Simulation summary

At the DFT-r2SCAN level, Ba2 O6 Pr1 Sb1 [Fm-3m, #225] shows an average Bader volume of Ba of 24.2 Å3, an average Bader volume of Pr of 16.1 Å3, an average Bader volume of Sb of 8.7 Å3 and an average Bader volume of O of 14.7 Å3. At the DFT-r2SCAN level, Ag4 Ir1 Sc5 [P4/mmm, #123] shows an average Bader volume of Sc of 11.5 Å3, an average Bader volume of Ir of 27.0 Å3 and an average Bader volume of Ag of 26.8 Å3. According to DFT-r2SCAN, Ag1 Pt1 Y2 [P21/m, #11] has an average Bader volume of Y of 16.3 Å3, an average Bader volume of Pt of 32.4 Å3 and an average Bader volume of Ag of 27.9 Å3. According to r2SCAN+U, Ra2AmWO6 [Fm-3m] has an average Bader volume of Ra of 26.2 Å3, an average Bader volume of Am of 17.6 Å3, an average Bader volume of W of 9.1 Å3 and an average Bader volume of O of 13.7 Å3. At the DFT-r2SCAN level, TiNiCu [I4mm] shows an average Bader volume of Ti of 9.6 Å3, an average Bader volume of Ni of 14.4 Å3 and an average Bader volume of Cu of 13.9 Å3. According to DFT-r2SCAN, S7 Sc2 Y3 [C2/m, #12] has an average Bader volume of Y of 14.5 Å3, an average Bader volume of Sc of 10.5 Å3 and an average Bader volume of S of 27.3 Å3. According to DFT-r2SCAN, Ge1 Ir2 La1 Sn1 [P4/nmm, #129] has an average Bader volume of La of 21.3 Å3, an average Bader volume of Ir of 23.6 Å3, an average Bader volume of Sn of 18.6 Å3 and an average Bader volume of Ge of 15.2 Å3. At the DFT-r2SCAN level, Ag1 In1 Ti4 [Cmmm, #65] shows an average Bader volume of Ti of 14.6 Å3, an average Bader volume of Ag of 22.8 Å3 and an average Bader volume of In of 23.2 Å3. At the DFT-r2SCAN level, L12 MgAg3 shows an average Bader volume of Mg of 6.2 Å3 and an average Bader volume of Ag of 21.2 Å3. At the DFT-r2SCAN level, Mo1 Nb1 [P4/nmm, #129] shows an average Bader volume of Nb of 15.8 Å3 and an average Bader volume of Mo of 17.6 Å3. According to r2SCAN+rVV10, K2GeSe4 [P21/c] has an average Bader volume of K of 21.7 Å3, an average Bader volume of Ge of 15.6 Å3 and an average Bader volume of Se of 37.2 Å3. According to DFT-r2SCAN, Al1 Ni12 Pt3 [P4/mmm, #123] has an average Bader volume of Ni of 11.0 Å3, an average Bader volume of Pt of 16.6 Å3 and an average Bader volume of Al of 5.2 Å3. According to DFT-r2SCAN, zinc silicate-III has an average Bader volume of Zn of 10.6 Å3, an average Bader volume of Si of 2.8 Å3 and an average Bader volume of O of 15.6 Å3. According to DFT-r2SCAN, Pt1 Sc1 Si3 [P2/m, #10] has an average Bader volume of Sc of 11.5 Å3, an average Bader volume of Pt of 26.0 Å3 and an average Bader volume of Si of 15.6 Å3. At the r2SCAN+U level, CaFeSn(PO4)3 [R3c] shows an average Bader volume of Ca of 13.3 Å3, an average Bader volume of Fe of 7.5 Å3, an average Bader volume of Sn of 9.5 Å3, an average Bader volume of P of 2.8 Å3 and an average Bader volume of O of 16.2 Å3. At the DFT-r2SCAN level, Bi1 In3 Pt4 Sr2 [P-4m2, #115] shows an average Bader volume of Sr of 19.8 Å3, an average Bader volume of Pt of 28.4 Å3, an average Bader volume of In of 20.2 Å3 and an average Bader volume of Bi of 26.1 Å3.